DFT results

With TASK, we obtain for an As vacancy near the interface of pseudomorphic In₀.₅Ga₀.₅As on InP(001) (6.6 Å from interface 1 on the In₀.₅Ga₀.₅As side, at a site with 2 Ga and 2 In nearest neighbours) (remark: one site in one model; one charge is only metastable; not converged with the cell's size; the same calculation in HSE06 missed its lab check) a transition level above valence band of In0.5Ga0.5As (-1/-2) of 1.11 eV.